| Formula | System | Functional | CBM depth below vacuum [eV] | experiment |
|---|---|---|---|---|
| chalcopyrite CuAlTe2(1 1 0) | 8.6 Å thick film | PBE+D3(BJ) | 4.03 | - |
| cubic BN(1 1 0) | 16.6 Å thick film | DFT-r2SCAN | 3.83 | BN (cubic, F-43m): electron affinity -0.3 eV |